Computed values

Q: What does PW6B95-D3(BJ)//ωB97X-D3(BJ) give for the gas-phase oxidative addition of SiH2Cl2 to [Ir(acac)(cod)] to give [IrH(SiHCl2)(acac)(cod)] (acac: acetylacetonate, cod: 1,5-cyclooctadiene) (remark: the same calculation in ωB97M-V missed its lab check on activation energies)?
A: The activation enthalpy ΔH‡ at 298 K for the singlet pathway from isolated reactants is 0.3 kJ/mol.

Q: What does HISS give for a Ge vacancy near the interface of GeO2 on Ge(001) (7.9 Å into the Ge from interface 1, at a site bonded to 4 Ge) (remark: one site in one model; a nearby site is lower; a lower state of another sort isn't counted; not converged with the cell's size; the same calculation in HSE06 missed its lab check)?
A: The effective Hubbard correlation energy U of the defect at charge -3 is 0.33 eV.

Q: What does rev-vdW-DF2 give for SiHF3(a) → SiHF2(a) + F(a) on the Rh(100) facet (remark: this method missed its lab check; it probably has a faster way to split; DFT didn't follow the whole path)?
A: The activation energy from the adsorbed reactant is 0.73 eV and the energy of the activated complex relative to the reactant in the gas phase is 0.52 eV.

Task: estimate the r2SCAN+rVV10 result for the etch step (*Si)SiCl3 → *SiCl + SiCl2(g) (SiCl2 leaving; once the site has reacted with 2 HCl) on chlorine-passivated Si0.5Ge0.5(100)-2×1 surface with a single Cl bonded to every dimer atom (at the Si whose 2.04 Å and 2.38 Å bonds rupture, initially bound to Cl at 2.04, 2.04 and 2.04 Å and to Si at 2.38 Å, lateral cell area 1.22 nm²) (remark: includes the strain of a crowded layer; may include the relief of strain in an etched pit; one random arrangement of the alloy).
Answer: length of the newly formed Si–Cl bond in the product 2.08 Å

Q: What does PBEsol on r2SCAN geometries give for Mn migration by the vacancy mechanism in NbB2 (P6/mmm) (on Nb's site, paired with a vacancy of Nb) (remark: not checked against measurements; an upper bound; activation energies built on it missed their lab check)?
A: The activation energy for migration within the (001) plane is 5.34 eV, the upper bound on the migration barrier for three-dimensional diffusion is 7.32 eV and the highest transition-state energy among the impurity hops, referenced to the ground-state impurity–vacancy complex is 2.15 eV.

Q: What does HSE06-D3(BJ)//r2SCAN+rVV10 give for the etch step (*N)2SiF2 + HF(g) → (*N)SiF3 + *NH (HF breaking the Si-N back bond, with a neighbouring group of the surface as the proton's relay; once the site has reacted with 1 HF) on amorphous Si3N4 functionalized with NH2 (4.3/nm²) and NH (4.3/nm²) (reacting Si: initial d(Si-F) = 1.59, 1.61 Å, d(Si-N) = 1.73, 1.75 Å, 1.73 Å bond broken, 1.16 nm² supercell) (remark: r2SCAN+rVV10 missed its lab check on barriers; a proton is already shared or passed in the adsorbed state; its edge-sharing tetrahedra may be unusually reactive; one patch of a glass that a learned potential made; one site of one small amorphous model; the surface is metastable, as it has a lower form)?
A: The barrier height ΔE‡ above the adsorbed pre-reaction complex is 2.05 eV.

Q: What does ωB97M-V/SMD//B3LYP-D4 give for aqueous Si-N scission with HF as the etching species (SiF3-NHCH3 cluster for SiCN) (extra explicit waters: 3, etchant: 1 M, mechanism: associative) (remark: this method missed its lab check)?
A: The E_el(reactant complex) − E_el(separated reactants) is -20.2 kJ/mol, the E_elec rel. to isolated reactants (TS1, Si-F formation, 2 × H transfer) is -19.8 kJ/mol, the electronic energy of adduct IM1 with respect to the separated reactants is -61.2 kJ/mol, the electronic energy of TS2 (2 H transfers) relative to the separated reactants is -59.2 kJ/mol, the electronic energy of the second reaction intermediate (adduct) measured from the reactants at infinite separation is -124.4 kJ/mol and the E_elec of the Si–O bond-forming transition state TS3 relative to the sum of the isolated reactant energies is -115.7 kJ/mol.

Q: What does RPBE give for Si diffusion along the coherent interface of W(001) with TiN(001) (1:1 lattice match, 0° rotation, strains of 5.9% and 5.9% in TiN) (remark: the same calculation in r2SCAN missed its lab check; an idealized interface)?
A: The [010] diffusion activation energy, migration plus any defect formation is 5.26 eV, the [-100] diffusion activation energy, migration plus any defect formation is 5.26 eV, the activation energy in the easiest direction minus the bulk value is 0.57 eV and the activation enthalpy of s·δ·D_gb relative to volume diffusion, lowest-energy direction is 0.35 eV.

Task: estimate the HSE06 on r2SCAN geometries result for an O atom (bonded to 4 Zn; 3.90 Å from the defect) at an O vacancy (charge +2; the missing O was bonded to 1 In and 3 Zn; nearest metals Zn at 2.1 Å, Zn at 2.1 Å, In at 2.5 Å, Zn at 2.8 Å and In at 3.3 Å) in amorphous InZnO_x (In/Zn = 1/3) (remark: such values missed their lab check; a learned potential made the glass).
Answer: NQCC C_Q for ¹⁷O -2.32 MHz

Q: What does LAK on r2SCAN geometries give for an In atom (neighbours O at 2.04, 2.08, 2.17, 2.20 and 2.25 Å; nearest metal Ga at 3.11 Å; 2.75 Å from the defect) at an O vacancy holding one H (charge 0; as H on metal; the missing O was bonded to 1 In, 2 Ga and 1 Zn; nearest metals Zn at 1.7 Å, Ga at 1.9 Å, Ga at 2.3 Å, In at 2.7 Å and Ga at 3.2 Å) in non-crystalline In–Ga–Zn oxide with [In]:[Ga]:[Zn] = 1:3:6 (remark: not checked against measurements; a learned potential made the glass; it may ionize in a larger cell; the isotropic part lacks core polarization; this form is never the stable one in HSE06)?
A: The ¹¹⁵In Fermi contact hyperfine coupling is 160 MHz, the principal ¹¹⁵In hyperfine coupling constant of least magnitude is 158 MHz, the ¹¹⁵In A-tensor principal value (middle by absolute value) is 159 MHz and the principal value of A(¹¹⁵In) with the largest magnitude is 162 MHz.

Task: estimate the r2SCAN+rVV10 result for the reaction Si-H + NH3 → Si-NH2 + H2 of one molecule with one Si-H bond in amorphous silicon nitride with excess silicon and 13 at.% incorporated H (SiN:H, simulated as Si52N56H16) (mean from a sample of 3 typical bonds) (remark: this method missed its lab check on reaction energies; the glass is a bond-switching model).
Answer: reaction energy ΔE (from the isolated molecule and bare glass, byproduct released as gas, negative if favorable) -0.41 eV

Task: estimate the r2SCAN+rVV10//rev-vdW-DF2 result for the reaction Zr(CH3O)(MeCp)2(CH3)* + H* → Zr(CH3O)(MeCp)(CH3)* + MeCpH* on Si-terminated ZrSi2(021) (axes c < a < b) (MeCpH: 1-methylcyclopentadiene) (remark: the same calculation in rev-vdW-DF2 missed its lab check; the path may rise further; only an estimate, as no saddle converged).
Answer: activation barrier from reactants adsorbed at infinite separation 2.50 eV

Task: estimate the PBE0-D3(BJ)//ωB97X-D3(BJ) result for the gas-phase ligand exchange HfH3F + BH3 → HfH4 + BH2F (remark: not checked against measurements).
Answer: enthalpy of reaction at 298 K 101.5 kJ/mol

Q: What does r2SCAN on HSE06 geometries give for a nearest-neighbor Al_Zr–W_Hf pair in ordered Hf0.5Zr0.5O2 (#7) (polar orthorhombic phase, Hf and Zr in alternate (001) planes, charge +2, spin 1/2, about C1 symmetry, nucleus: Zr with 7 O at 2.06 to 2.30 Å, 3.64 Å from the atom with the most spin) (remark: the isotropic part lacks core polarization; in a test radical the isotropic part was over 25% off the all-electron value)?
A: The ⁹¹Zr anisotropic hyperfine coupling constant b (A∥ = a + 2b) is -0.29 MHz.

Task: estimate the r²SCAN result for Ga:MgZnO2 (Pmc2₁) at [Ga] = 6.6×10²⁰ cm⁻³, i.e. 3.12% of the Zn sites (ordered alloy, periodic dopants in charge state q = 0, undoped lattice parameters from r2SCAN, w/o SOC) (remark: the same calculation in HSE06 missed its lab check).
Answer: electron optical effective mass along a from the rigid bands of the pristine host at equal carrier density 0.429 m₀, rigid-band electron optical mass along [010] of the dopant-free host at the same carrier concentration 0.448 m₀ and conductivity effective mass along c (pristine host, rigid-band model, same electron density) 0.439 m₀

Q: What does r2SCAN+rVV10 on rev-vdW-DF2 geometries give for an ordered monolayer of the phosphonic acid C6H6F9O3P (R-PO(OH)2 → RPO3H* + ½ H2, R = 1H,1H,2H,2H-perfluorohexyl) on pristine Ir(111) (remark: this kind of calculation missed its lab check)?
A: The grafting density giving the lowest per-molecule energy (of 2.24, 2.62 and 3.14) is 3.14 molecules/nm².

Task: estimate the r2SCAN+rVV10 result for N:ZrO2 (antipolar Pbca, N on 3.12% of anion sites, compensating V_O on 1.56% of O sites) (pseudomorphic to the polar phase's (001) plane biaxially strained by +2%, adopting its own minimum-energy orientation, Zr32O61N2 cell) (remark: not checked against measurements).
Answer: smallest pseudocubic lattice constant 4.965 Å, intermediate pseudocubic lattice parameter 5.166 Å and longest edge of the pseudocubic cell 5.372 Å

Task: estimate the r²SCAN result for a Zn atom (bonded to 4 O; 3.52 Å from the defect) at an O vacancy (charge 0; the missing O was bonded to 2 Ga and 2 Zn; nearest metals Ga at 1.3 Å, Zn at 1.8 Å, Zn at 2.0 Å, Ga at 2.4 Å and Ga at 3.2 Å) in non-crystalline In–Ga–Zn oxide with [In]:[Ga]:[Zn] = 1:2:1 (remark: not checked against measurements; a learned potential made the glass; includes a lasting rearrangement of the glass; with the core hole its sign may differ).
Answer: Zn 1s BE shift (initial state only) vs. mean Zn BE of the defect-free film 0.02 eV and initial-state zinc 1s core-electron binding energy minus that of the same atom without the defect 0.01 eV

Task: estimate the r2SCAN+rVV10 on rescaled r2SCAN geometries result for carbon trapped by the rhodium vacancy in RhSi (#62) (remark: not checked against measurements).
Answer: base-10 logarithm of the number of vacancies per host atom needed to bind half of the carbon atoms at 100 °C -24.8, base-10 logarithm of the number of vacancies per host atom needed to bind half of the carbon atoms at 400 °C -13.9 and base-10 logarithm of the number of vacancies per host atom needed to bind half of the carbon atoms at 800 °C -8.8

Task: estimate the BEEF-vdW on rev-vdW-DF2 geometries result for an ordered monolayer of the alcohol C10H5F17O (R-OH → RO* + ½ H2, R = 1H,1H,2H,2H-perfluorodecyl) on pristine Cu(100) (coverage 3.16 molecules nm⁻², 1 per surface cell) (remark: not checked against measurements).
Answer: ΔE_rxn per molecule (vs uncoated surface + gas, negative if favourable) -0.95 eV and WF of the uncoated surface 4.73 eV

Task: estimate the HSE06 (partly with r2SCAN force constants) + T-matrix and Boltzmann transport result for a W_Zn center in ZnInGaO4 (#160) (ordered approximant, net defect charge +4 e, 1×10²⁶ defects/m³, e-ph scattering omitted) (remark: the same calculation in r2SCAN missed its lab check on dopants that give free carriers; the real, disordered material conducts heat much less well).
Answer: average defect scattering rate of 1.5 THz phonons from mass contrast alone 3.2 ns⁻¹

Task: estimate the r2SCAN+rVV10 result for the Mo(110)/wz-Al0.67Sc0.33N(0001)/Mo(110) heterostructure under short-circuit conditions (8 cation planes thick, ordered alloy with zigzag chains of the rarer cation, bcc Mo strained to fit the film, abrupt single-domain model, with Sc in place of all the outermost cations at its top interface, polarized toward the top interface) (remark: the same calculation in HSE06 missed its lab check).
Answer: electron injection barrier at the electrode from which the polarization points away 1.01 eV, electron barrier height for polarization directed toward the interface 2.29 eV, E_F − E_V at the interface that the polarisation points away from 2.38 eV and depth of the valence-band maximum below the electrode Fermi level (P toward the interface) 1.10 eV

Q: What does r²SCAN give for Zr_i migration in θ-Al2O3 (#12) (path: the lowest for long-range travel along one line, charge +2) (remark: a rival form or path lies close; not checked against measurements)?
A: The pressure derivative of the migration barrier, dE_m/dP is -2.1 Å³, the rate of change of the diffusion barrier with equibiaxial tensile strain in the (001) plane is 203 meV/% and the dE_m/dε (uniaxial stress ∥ [100], tensile ε > 0) is 33 meV/%.

Q: What does HSE06 give for a Re_Pb center in antiferroelectric PbZrO3 (4h Wyckoff site, 8 O neighbours, mean distance 2.73 Å)?
A: The Re–O nearest-neighbour bond length for charge -3 is 2.12 Å and the magnitude of the Re displacement from its lattice site for defect charge -3 is 1.50 Å.